{"compound": "FeSe", "space_group": "P6₃/mmc, No. 194", "system": "(112̄0) facet, film thickness 3.7 Å", "method": "GGA-PBEsol", "mean NN distance [angstrom]": 2.343, "extent of the slab's atomic coordinates along the surface normal [angstrom]": 2.369, "minimum nearest-neighbour distance [angstrom]": 2.343}
{"compound": "rhombohedral WS₂", "system": "two-dimensional (2D) nanosheet, 3L", "method": "PBE+D3(BJ)", "mean NN distance [angstrom]": 2.409, "z_max − z_min of the atomic positions [angstrom]": 15.28, "mean layer spacing [angstrom]": 6.063}
{"compound": "HfTiGe2Si2", "space_group": "C2", "system": "(100) surface, 8.7 Å film", "method": "GGA-PBEsol", "mean NN distance [angstrom]": 2.567, "extent of the slab's atomic coordinates along the surface normal [angstrom]": 6.714, "minimum nearest-neighbour distance [angstrom]": 2.427}
{"compound": "PbGeCSi", "space_group": "R3m, No. 160", "system": "(112̄0) facet, film thickness 3.9 Å", "method": "GGA-PBE", "mean NN distance [angstrom]": 2.053, "extent of the slab's atomic coordinates along the surface normal [angstrom]": 2.972, "minimum nearest-neighbour distance [angstrom]": 1.792}
{"compound": "rock salt ScS", "space_group": "Fm3̄m, No. 225", "system": "(001) facet, film thickness 7.7 Å", "method": "GGA-PBEsol", "mean NN distance [angstrom]": 2.490, "extent of the slab's atomic coordinates along the surface normal [angstrom]": 5.482, "minimum nearest-neighbour distance [angstrom]": 2.392}
{"compound": "Nb₃W₂Mo", "space_group": "P3m1, No. 156", "system": "(112̄0) facet, film thickness 6.8 Å", "method": "GGA-PBE", "mean NN distance [angstrom]": 2.735, "extent of the slab's atomic coordinates along the surface normal [angstrom]": 4.643, "minimum nearest-neighbour distance [angstrom]": 2.699}
{"compound": "Co₂HfSi₂", "space_group": "I4/mmm, No. 139", "system": "(100) facet, film thickness 7.4 Å", "method": "GGA-PBEsol", "mean NN distance [angstrom]": 2.315, "extent of the slab's atomic coordinates along the surface normal [angstrom]": 5.858, "minimum nearest-neighbour distance [angstrom]": 2.177}
{"compound": "MnAlGe", "system": "(100) film, about 10 Å thick, with Cr for the outermost Mn", "method": "GGA-PBE", "mean NN distance [angstrom]": 2.517, "z_max − z_min of the atomic positions [angstrom]": 8.049, "distance from a substituted site to the nearest host atom in the film [angstrom]": 2.489}